Calculated properties

Formula, Symmetry, Case, Method, Result
ScZrGe₄, F4̄3m, -, r²SCAN-L, enthalpy of formation 0.0 eV/atom
Ba₂AuCuAl₆, R3̄m, -, r²SCAN+rVV10+SOC, volume per atom 23 Å³ per atom
LuY₂Cu, P4/mmm, -, vdW-DF2, enthalpy of formation -0.1 eV/atom
HfAu2Cu, P4/mmm, -, PET-OMat-S (machine-learned potential), lowest Γ-point phonon frequency excluding acoustic modes (imaginary reported as negative) 73.63 cm⁻¹
CsRbK₂I₄, P2/m, -, HSE06 hybrid DFT, "computed direct gap Eg,dir 4.796 eV"
WCo₄Al₃, I4/mmm, on the lattice of WRu4Al3, r²SCAN+rVV10, net magnetic moment μ 0.4 μB per atom
YScPdCu, F-43m, -, optB88-vdW, volume per atom 19 Å³ per atom
Zr₂PtS₃Se₃, P3m1, -, rVV10, bulk elastic modulus 41 GPa